Relaxed structures from a DFT study of Ca on La's site next to Mg on Al's site in LaAlO3 (R-3c)

They can include metastable forms and reference structures, such as a clean host or a free molecule. Learned potentials proposed many of the starting structures, and made any amorphous part.

A periodic cell (Al31CaLa31MgO96), relaxed in r2SCAN:
160
Lattice="0 0 -13.1111 0 -12.3986 4.3704 -10.7375 6.1993 4.3704" pbc="T T T"
O -1.417 -0.635 -12.009
Al -2.677 -1.547 -10.917
O -1.259 -2.342 -9.944
O -1.235 -7.134 -9.823
La -2.629 -4.633 -9.836
La -5.371 0.021 -9.831
O -6.611 2.178 -9.808
O -0.05 -4.733 -9.712
O -2.718 -0.085 -9.71
Al 0 -12.39 -8.728
Al -2.672 -7.754 -8.73
Al -0.01 -3.103 -8.737
Al -5.426 -3.009 -8.723
Al -8.058 1.554 -8.732
O -0.016 -10.753 -7.8
O -2.625 -6.131 -7.77
O -8.054 3.193 -7.775
O -4.191 -3.989 -7.682
O -1.458 -3.727 -7.662
O -5.305 -1.465 -7.724
O -4.116 0.932 -7.65
La -5.365 3.093 -7.658
La -2.669 -10.851 -7.635
La -0.003 -6.206 -7.639
La -2.671 -1.529 -7.64
La -10.73 3.111 -7.643
O -1.444 -8.508 -7.507
O -6.8 0.791 -7.511
O -1.432 0.775 -7.522
Al -0.013 -9.297 -6.566
Al -2.702 -4.674 -6.585
Al -5.368 -9.298 -6.549
Al -10.732 -0.001 -6.55
Al -5.361 0.004 -6.538
Al -8.03 4.635 -6.526
O -3.93 -10.068 -5.575
O -6.622 -5.425 -5.58
O -1.265 -5.43 -5.576
O -9.29 -0.775 -5.591
O -3.925 -0.771 -5.582
O -6.609 3.765 -5.636
O -1.259 -10.232 -5.455
La -2.673 -7.754 -5.45
O -3.95 -5.576 -5.49
La -10.735 -3.104 -5.459
La -5.383 -3.108 -5.468
O -1.26 -0.937 -5.45
La -8.046 1.541 -5.46
O -9.313 3.71 -5.45
O -5.409 -7.815 -5.368
O -9.304 -5.574 -5.448
O -2.776 -3.178 -5.407
La -0.004 -3.102 -5.447
O -6.609 -0.934 -5.438
O -0.023 -7.833 -5.334
O -8.086 -3.183 -5.344
O -5.372 1.451 -5.321
Al -2.676 -10.844 -4.362
Al -5.367 -6.197 -4.384
Al -0.003 -6.199 -4.364
Al -8.056 -1.551 -4.367
Al -2.702 -1.542 -4.378
Al -5.384 3.099 -4.381
O -2.647 -9.223 -3.379
O -5.317 -4.575 -3.4
O -8.018 0.08 -3.389
O -2.674 0.098 -3.393
O -10.722 4.716 -3.38
O -6.787 -6.826 -3.278
O -1.429 -6.825 -3.283
La -8.059 -4.643 -3.276
La -2.671 -4.643 -3.292
O -9.509 -2.156 -3.308
O -4.13 -2.169 -3.302
La -5.373 -0.005 -3.272
La -0.005 -0.008 -3.266
O -6.807 2.47 -3.275
O -4.099 -6.969 -3.189
O -1.452 -2.318 -3.163
O -9.491 2.34 -3.156
La -8.121 4.596 -3.236
O -9.465 -6.913 -3.104
O -6.816 -2.342 -3.138
Al -2.668 -7.753 -2.192
Al -5.346 -3.104 -2.179
Al -8.059 1.539 -2.176
O -9.352 -3.897 -1.311
O -1.258 -8.533 -1.197
La -5.335 -6.205 -1.174
O -3.87 -3.855 -1.24
O -6.625 0.771 -1.2
O -9.321 5.375 -1.176
La -2.684 -10.845 -1.093
O -3.939 -8.651 -1.079
La -10.712 -6.181 -1.057
O -1.228 -4.016 -1.067
La -8.064 -1.552 -1.076
La -2.675 -1.541 -1.091
O -9.318 0.622 -1.093
O -3.946 0.648 -1.092
La -5.37 3.038 -1.062
O -2.699 -6.272 -0.994
O -6.481 -4.051 -1.029
O -5.38 -1.602 -0.991
O -0.016 -1.629 -0.958
O -8.107 3.002 -0.966
O -0.071 -10.938 -0.937
O -7.949 -6.392 -0.864
Al -0.006 -9.297 0.008
Mg -8.089 -4.595 -0.004
Al -2.685 -4.646 -0.002
Al -5.365 0.018 0.004
O -5.464 -7.599 0.906
O -2.658 -3.022 0.991
O -8.042 -2.88 0.952
O -10.728 1.645 0.974
O -5.324 1.638 0.992
O -1.44 -9.91 1.105
La -2.631 -7.755 1.061
O -4.148 -5.297 1.072
La -10.679 -3.112 1.121
La -5.356 -3 1.071
O -6.774 -0.583 1.107
La -8.066 1.548 1.102
O -9.494 4.023 1.108
O -4.123 -9.996 1.228
O -1.441 -5.418 1.217
O -9.477 -5.312 1.186
O -9.49 -0.706 1.236
O -4.094 -0.745 1.206
O -6.82 3.866 1.231
O -6.536 -4.964 2.064
Al -2.688 -10.836 2.192
Al -5.266 -6.361 2.191
Al -10.728 -6.201 2.219
Al -8.048 -1.545 2.207
Al -10.736 3.098 2.195
O -1.262 -11.66 3.15
O -3.89 -6.979 3.151
O -5.581 -4.747 3.234
O -6.593 -2.247 3.183
O -9.3 2.31 3.155
O -6.55 -7.227 3.294
O -9.323 -2.459 3.299
O -3.954 -2.496 3.279
La -10.728 0.006 3.275
La -8.065 4.646 3.283
O -2.702 -9.384 3.415
O -8.088 -0.065 3.408
Ca -8.33 -4.628 3.457
Al -8.053 -7.745 4.374
O -8.009 -6.126 5.358
O -10.719 -1.466 5.357
O -4.131 -8.361 5.453
La -5.427 -6.243 5.496
O -6.812 -3.698 5.457
La -8.074 -1.554 5.451
O -9.493 0.933 5.466
O -9.5 -3.869 5.592
Al -8.056 -4.647 6.544

A periodic cell (Al31CaLa31MgO96, charge -2), relaxed in r2SCAN:
160
Lattice="0 0 -13.1111 0 -12.3986 4.3704 -10.7375 6.1993 4.3704" pbc="T T T"
La -2.679 1.544 -12.014
O -0.181 -4.661 -9.823
O -3.939 -2.472 -9.828
O -1.258 -2.179 -9.834
La -5.367 -0.001 -9.832
O -2.858 0 -9.833
O -6.62 2.168 -9.83
Al -2.687 -7.747 -8.738
Al -0.001 -3.104 -8.739
Al -8.054 1.547 -8.738
Al -2.687 1.551 -8.735
O -4.132 0.931 -7.655
O -7.873 3.094 -7.65
O -9.487 5.253 -7.677
O -1.443 -8.676 -7.643
O -2.502 -6.198 -7.649
O -4.108 -4.022 -7.647
O -6.783 -3.723 -7.624
O -1.432 -3.729 -7.647
O -5.19 -1.552 -7.637
La -2.687 -1.554 -7.649
O -6.806 0.619 -7.643
O -1.473 0.613 -7.625
Al -0.014 -9.287 -6.563
Al -2.687 -4.651 -6.556
Al -5.373 -0.002 -6.556
Al -8.058 4.632 -6.563
O -1.268 -10.225 -5.46
O -3.941 -9.924 -5.466
O -5.537 -7.756 -5.456
La -2.687 -7.75 -5.459
O -0.193 -7.724 -5.476
O -9.313 -5.568 -5.46
O -3.938 -5.582 -5.474
O -6.627 -5.285 -5.465
O -1.258 -5.264 -5.459
O -8.215 -3.101 -5.459
La -5.381 -3.105 -5.469
O -2.864 -3.1 -5.46
O -6.621 -0.921 -5.458
O -1.253 -0.939 -5.455
O -9.302 -0.623 -5.479
O -3.936 -0.622 -5.464
La -8.052 1.548 -5.459
O -5.541 1.545 -5.46
O -9.32 3.69 -5.478
Al -5.366 -6.198 -4.375
Al -0.004 -6.197 -4.369
Al -8.056 -1.548 -4.375
Al -2.682 -1.548 -4.368
Al -5.369 3.098 -4.365
La -5.367 -9.29 -3.274
O -2.515 -9.296 -3.278
O -4.108 -7.12 -3.279
O -6.788 -6.83 -3.285
O -1.434 -6.816 -3.276
O -10.58 -4.654 -3.287
La -2.684 -4.652 -3.277
O -5.177 -4.638 -3.313
O -6.799 -2.458 -3.28
O -1.438 -2.482 -3.272
O -9.504 -2.159 -3.312
O -4.114 -2.161 -3.278
La -10.736 0.003 -3.276
O -7.889 0.008 -3.286
La -5.378 -0.002 -3.273
O -2.503 0.001 -3.279
O -9.488 2.171 -3.271
O -4.112 2.161 -3.279
O -6.8 2.476 -3.277
O -10.578 4.635 -3.275
La -8.054 -4.649 -3.239
Al 0 -12.396 -2.162
Al -2.682 -7.751 -2.185
Al -5.352 -3.094 -2.193
Al -0.001 -3.097 -2.186
Al -2.681 1.548 -2.185
Al -8.054 1.554 -2.185
O -9.358 -3.67 -1.15
O -0.218 -10.859 -1.059
La -2.685 -10.846 -1.091
O -3.939 -8.678 -1.094
O -6.617 -8.389 -1.095
O -1.258 -8.378 -1.092
O -8.249 -6.274 -1.143
La -10.711 -6.186 -1.068
La -5.394 -6.183 -1.068
O -2.852 -6.203 -1.087
La 0 -6.212 -1.094
O -6.548 -4.011 -1.145
O -1.241 -4.029 -1.084
O -3.904 -3.721 -1.112
La -8.055 -1.579 -1.068
O -5.533 -1.54 -1.088
La -2.684 -1.548 -1.089
O -0.178 -1.549 -1.102
O -9.308 0.628 -1.089
O -3.937 0.625 -1.091
O -6.621 0.924 -1.098
La -10.727 3.106 -1.094
O -8.222 3.096 -1.086
La -5.371 3.098 -1.091
Mg -8.054 -4.649 0.021
Al -2.681 -4.647 0.001
Al -5.368 0.001 0.006
Al -0.001 -0.003 -0.005
O -1.432 -9.912 1.106
O -5.166 -7.776 1.109
La -8.051 -7.689 1.108
La -2.68 -7.748 1.092
O -6.732 -5.641 1.123
O -1.426 -5.57 1.098
O -9.579 -5.297 1.117
O -4.096 -5.275 1.096
La -10.688 -3.131 1.108
La -5.423 -3.127 1.108
O -2.507 -3.098 1.093
La -0.004 -3.099 1.094
O -7.857 -3.003 1.115
O -9.493 -0.905 1.101
O -4.115 -0.923 1.098
O -6.791 -0.581 1.111
O -1.433 -0.632 1.086
O -10.571 1.556 1.092
La -8.057 1.554 1.092
O -5.186 1.564 1.085
O -6.808 3.721 1.11
O -9.488 4.02 1.089
Al -5.372 -6.2 2.209
Al -8.052 -1.552 2.209
Al -2.688 -1.552 2.185
Ca -8.053 -4.651 3.223
O -1.26 -11.477 3.278
O -2.862 -9.301 3.283
O -6.593 -7.161 3.311
O -1.251 -7.133 3.279
O -9.303 -6.827 3.282
O -3.928 -6.819 3.28
O -5.541 -4.646 3.289
La -2.696 -4.644 3.276
O -9.311 -2.48 3.287
O -6.608 -2.133 3.305
O -8.237 0.003 3.287
O -9.303 2.479 3.274
Al -8.054 -7.727 4.366
Al -10.719 -3.11 4.366
Al -5.388 -3.11 4.366
La -10.706 -6.181 5.442
La -5.401 -6.18 5.442
La -8.055 -1.586 5.441
O -4.12 -8.362 5.463
O -7.891 -6.212 5.486
O -9.493 -4.007 5.493
O -10.571 -1.542 5.457
O -9.489 0.937 5.464
Al -8.054 -4.649 6.537
Al -5.369 -9.294 6.555
Al -10.736 -0.001 6.555
La -8.052 -7.736 7.642
La -10.728 -3.107 7.642

A periodic cell (Al65CaLa65MgO198), relaxed in r2SCAN:
330
Lattice="-8.0532 10.8488 -8.7407 -8.0532 -10.8488 8.7407 5.3688 9.299 13.1111" pbc="T T T"
Al -8.049 10.849 -8.732
O -9.306 8.531 -5.57
O -6.621 8.369 -5.453
La -8.049 10.85 -5.464
Al -8.053 7.755 -4.37
O -10.657 4.704 -3.387
O -5.315 4.73 -3.381
O -8.011 9.374 -3.382
La -8.052 4.648 -3.274
O -9.519 7.135 -3.299
O -4.14 7.154 -3.266
La -5.374 9.311 -3.275
O -6.806 11.78 -3.281
O -6.825 6.962 -3.165
Al -10.758 6.18 -2.218
Al -5.374 6.206 -2.184
Al -8.055 10.851 -2.186
Al -5.369 15.495 -2.187
O -3.938 5.438 -1.196
O -9.314 5.453 -1.2
O -6.623 10.083 -1.2
La -10.737 3.098 -1.098
La -5.368 3.109 -1.091
O -12.003 5.271 -1.115
O -6.625 5.273 -1.093
La -8.056 7.743 -1.096
La -2.686 7.75 -1.089
O -3.942 9.924 -1.086
La -5.365 12.396 -1.091
O -13.467 3.033 -0.994
O -8.111 3.039 -0.993
O -2.737 3.029 -0.978
O -5.433 7.676 -0.982
Al -10.741 0.009 0.008
Al -5.365 0.034 -0.003
Al -8.058 4.657 -0.002
Al -2.686 4.656 0.005
Al -5.371 9.299 0
O 0.044 1.626 0.993
O -10.717 1.654 0.967
O -5.302 1.654 0.979
O -8.01 6.28 0.978
O -2.632 6.281 0.987
O -5.322 10.917 0.993
O -12.183 -0.607 1.09
O -6.783 -0.558 1.104
O -1.432 -0.623 1.095
La -13.424 1.556 1.097
La -8.065 1.557 1.093
La -2.684 1.555 1.097
O -9.491 4.04 1.089
O -4.116 4.048 1.098
La -10.749 6.203 1.076
La -5.372 6.204 1.09
O -6.805 8.676 1.09
La -8.056 10.837 1.076
La -2.678 10.851 1.093
O -4.106 13.315 1.086
La -5.349 15.501 1.089
O -14.862 -0.782 1.214
O -4.107 -0.757 1.203
O -9.501 -0.709 1.236
O -12.174 3.895 1.202
O -6.803 3.882 1.201
O -1.435 3.873 1.207
O -9.496 8.513 1.18
O -4.119 8.518 1.201
O -6.787 13.16 1.182
Al -13.419 -1.551 2.188
Al -8.053 -1.537 2.205
Al -2.684 -1.547 2.19
Al -10.743 3.107 2.182
Al -5.366 3.113 2.184
Al -0.002 3.101 2.188
Al -8.053 7.74 2.181
Al -2.683 7.75 2.187
Al -5.356 12.392 2.178
O -11.993 -2.32 3.169
O -6.591 -2.233 3.182
O -14.675 2.33 3.168
O -9.312 2.328 3.16
O -3.932 2.334 3.169
O -6.62 6.958 3.158
O -1.251 6.976 3.17
O -3.931 11.625 3.173
O -9.324 -2.46 3.298
O -3.951 -2.506 3.275
La -10.737 0 3.279
La -5.377 0.031 3.276
O -11.997 2.178 3.275
O -6.623 2.182 3.277
O -1.253 2.168 3.284
La -8.055 4.647 3.273
La -2.684 4.651 3.28
O -9.311 6.821 3.272
O -3.937 6.825 3.284
La -5.37 9.293 3.27
O -6.614 11.48 3.291
O -1.246 11.466 3.281
La -2.667 13.952 3.275
O -3.904 16.115 3.304
O -13.472 -0.074 3.39
O -8.104 -0.059 3.402
O -2.74 -0.08 3.393
O -10.78 4.571 3.391
O -5.409 4.572 3.393
O -0.048 4.571 3.389
O -8.071 9.193 3.399
O -2.727 9.221 3.384
O -5.395 13.874 3.371
Al -10.755 -3.088 4.383
Al -5.428 -3.009 4.384
Al -13.424 1.554 4.37
Al -8.059 1.557 4.373
Al -2.687 1.556 4.374
Al -10.742 6.197 4.366
Al -5.371 6.2 4.368
Al -0.001 6.199 4.371
Al -8.066 10.84 4.356
Al -2.671 10.842 4.367
Al -5.369 15.496 4.37
O -8.022 3.185 5.341
O -10.707 7.826 5.345
O -5.347 7.841 5.344
O -7.998 -6.128 5.356
O -4.197 -4.008 5.417
O -10.704 -1.465 5.366
O -5.286 -1.466 5.386
O -13.378 3.179 5.35
O -2.637 3.184 5.355
O 0.045 7.824 5.355
La -5.31 12.385 5.429
O -2.64 12.47 5.353
La -10.74 -6.209 5.478
La -5.432 -6.248 5.496
O -6.817 -3.687 5.456
La -8.084 -1.546 5.451
La -2.681 -1.527 5.465
O -9.487 0.935 5.469
O -4.118 0.945 5.469
La -10.74 3.102 5.461
La -5.371 3.109 5.464
La -0.001 3.104 5.461
O -12.17 5.576 5.462
O -6.8 5.577 5.461
O -1.433 5.581 5.464
La -8.056 7.74 5.456
La -2.684 7.75 5.463
O -9.485 10.212 5.466
O -4.116 10.226 5.452
O -1.435 14.878 5.459
La -2.675 17.053 5.457
O -9.509 -3.875 5.591
O -12.174 0.782 5.579
O -6.794 0.788 5.583
O -1.441 0.767 5.575
O -9.483 5.437 5.578
O -4.118 5.434 5.579
O 1.252 5.425 5.572
O -6.808 10.123 5.584
O -1.435 10.063 5.577
O -4.124 14.704 5.574
Al -8.059 -4.645 6.541
Al -10.741 0.005 6.561
Al -5.365 0.012 6.569
Al -8.052 4.644 6.555
Al -2.683 4.652 6.56
Al -5.368 9.306 6.554
Al 0.003 9.294 6.559
Al -2.674 13.943 6.556
O -6.624 -5.417 7.533
O -9.309 -0.774 7.542
O -3.934 -0.756 7.54
O -6.626 3.843 7.517
O -11.989 3.871 7.537
O -1.246 3.878 7.537
O -9.304 8.498 7.532
O -3.925 8.528 7.519
O 1.44 8.525 7.536
O -6.569 13.185 7.531
O -1.241 13.186 7.536
La -5.392 -3.1 7.639
O -1.257 -0.937 7.646
O -9.309 3.721 7.646
O 1.433 3.712 7.639
La -5.369 6.2 7.645
La -5.31 15.515 7.641
La 0.013 15.5 7.65
La -8.069 -7.754 7.654
O -9.306 -5.58 7.652
O -2.801 -3.167 7.69
O -6.622 -0.924 7.65
La -8.049 1.549 7.653
La -2.685 1.554 7.656
O -3.932 3.721 7.658
La -10.733 6.187 7.652
La 0.003 6.193 7.653
O -6.625 8.376 7.651
O -1.243 8.358 7.662
La -8.056 10.773 7.674
La -2.674 10.839 7.653
O -3.914 13.005 7.651
O -8.101 -3.177 7.762
O -10.778 1.471 7.762
O -5.392 1.471 7.79
O -0.054 1.471 7.753
O -8.08 6.108 7.768
O -2.726 6.118 7.764
O 2.638 6.114 7.759
O -5.405 10.768 7.759
O -0.05 10.769 7.759
O -2.749 15.426 7.751
Al -5.374 -6.194 8.741
Al -8.053 -1.546 8.74
Al -2.703 -1.544 8.728
Al -10.732 3.096 8.74
Al 0.004 3.098 8.726
Al -8.057 7.732 8.75
Al -2.686 7.746 8.744
Al 2.682 7.743 8.742
Al -5.353 12.389 8.743
Al 0 12.4 8.742
Al -5.369 3.108 8.751
O -5.33 -4.564 9.709
O -8.008 0.081 9.723
O -2.664 0.09 9.709
O -10.698 4.72 9.729
O 0.067 4.718 9.722
O -5.375 4.751 9.674
O -8.026 9.368 9.728
O -2.628 9.376 9.723
O 2.734 9.368 9.734
O -6.804 -6.817 9.83
La -8.059 -4.645 9.831
O -9.483 -2.168 9.836
O -4.117 -2.172 9.829
La -5.364 0.009 9.844
O -6.789 2.476 9.844
O -1.42 2.478 9.839
La -8.043 4.644 9.842
La -2.689 4.658 9.839
O -9.495 7.118 9.827
O 1.239 7.135 9.819
O -4.141 7.153 9.803
La -5.364 9.3 9.838
La -0.003 9.298 9.842
O -6.814 11.776 9.821
O -1.438 11.789 9.827
O -6.798 -2.321 9.942
O -9.475 2.327 9.946
O -4.121 11.604 9.945
O 1.248 11.616 9.945
O -4.096 2.382 10.006
O -1.451 6.944 9.97
O -6.815 6.991 9.962
O 3.927 6.961 9.954
Al -5.37 -3.102 10.922
Al -8.042 1.548 10.932
Al -10.731 6.195 10.931
Al -5.382 6.205 10.911
Al 0.023 6.196 10.935
Al -8.058 10.838 10.935
Al 2.683 10.848 10.934
Al -2.684 10.853 10.927
Al -2.66 1.534 10.957
O -3.98 5.411 11.801
O -3.94 -3.888 11.896
O -1.234 0.672 11.85
O -6.618 0.764 11.909
La 0.032 3.09 11.938
O -9.293 5.425 11.907
O 1.503 5.458 11.884
O -6.617 10.075 11.899
O -1.244 10.105 11.906
O 4.121 10.077 11.92
La -5.369 -6.2 12.02
O -6.624 -4.032 12.014
La -8.049 -1.556 12.019
La -2.681 -1.563 12.011
O -3.937 0.6 12.027
O -6.625 5.267 12.02
La -8.04 7.74 12.035
La -2.695 7.753 12.032
La 2.697 7.752 12.019
O -9.295 9.916 12.041
O -3.933 9.928 12.024
O 1.44 9.93 12.024
O -5.409 -1.64 12.137
O -8.087 3.017 12.138
La -5.346 3.116 12.055
O -1.109 5.241 12.083
O -10.778 7.675 12.127
O -5.4 7.672 12.146
O -0.035 7.705 12.116
O -2.586 2.906 12.253
Al -5.378 -0.01 13.113
Al -8.042 4.653 13.118
Mg -2.72 4.708 13.111
O -0.075 1.689 14.022
O -5.339 1.618 14.098
O -8.012 6.278 14.1
O 2.731 6.268 14.11
O -2.662 6.429 14.061
La -5.373 -3.104 14.207
O -6.803 -0.629 14.203
La -2.751 1.491 14.245
La -8.039 1.553 14.209
O 1.221 4.005 14.185
La -5.313 6.191 14.232
La 0.007 6.299 14.179
O -4.114 -0.764 14.327
O -6.797 3.876 14.325
O -4.107 3.998 14.306
O -1.177 4.323 15.164
Al -2.688 -1.57 15.303
Al 0.106 2.936 15.303
Al -5.357 3.098 15.329
O -3.948 2.275 16.309
O -0.23 4.549 16.34
O -3.936 -2.498 16.392
La -5.372 -0.004 16.411
O -1.175 2.06 16.403
O -6.623 2.16 16.395
O -2.732 -0.11 16.52
O -5.452 4.564 16.546
Ca -2.967 4.673 16.564
Al -2.679 1.549 17.485
La -2.691 -1.553 18.588
O -4.117 0.921 18.594
O -1.451 0.757 18.713
